DFT results

HISS gives N1 Si1 Zr3 in Cmcm, no. 63 a density of states N(E) averaged over approximately E_F ± 0.4 eV of 0.343 states/eV per atom.

SOGGA predicts that Mo2 O10 Ru1 V1 in P4, no. 75 has a density of states N(E) averaged over approximately E_F ± 0.4 eV of 0.230 states/eV per atom, a DOS spin polarization near E_F of 43.88 % and a largest single-site spin moment (m_max) of 0.574 μB.

r2SCAN meta-GGA gives ScCu4P2 in R-3m a lattice parameter a of 3.922 angstrom, a unit cell dimension c of 21.11 angstrom, a density of 6.397 g/cm³, an average nearest-neighbour interatomic distance of 2.383 angstrom and a shortest interatomic distance of 2.306 angstrom.

HSE06 hybrid DFT gives the (100) surface of Rh2 Ti1 in Cmmm, no. 65 (7.6 Å thick film) a workfunction of 4.4 eV.

HSE06 hybrid DFT gives Pd substituting for Sn in rutile SnO2 in P42/mnm (12.5% Pd) a lattice parameter a of 4.723 angstrom, a unit cell dimension c of 3.179 angstrom, an avg. dopant–NN distance (6 neighbors) of 2.001 angstrom and a relative change in volume per atom of -1.653 %.

r2SCAN meta-GGA gives S1 Se1 Te1 Zn3 in Pm, no. 6 a computed largest spacing between adjacent energy levels near the Fermi level of 1.469 eV and a computed energy gap between occupied and unoccupied states of 1.469 eV.

r2SCAN meta-GGA predicts that a neutral vacancy on the Cd sublattice in Be1 Cd1 S1 Se1 in P3m1, no. 156 (supercell of 36 atoms) has a mean radial shift ⟨Δr⟩ of the defect's first neighbours (negative if inward) of -0.238 angstrom and a displacement d_max of the most displaced host atom of 0.358 angstrom.

HSE06 hybrid DFT predicts that the (11-20) surface of Cd1 In1 Sb1 Se1 in R3m, no. 160 (6.7 Å thick film) has a surface energy γ of 0.4 J m⁻².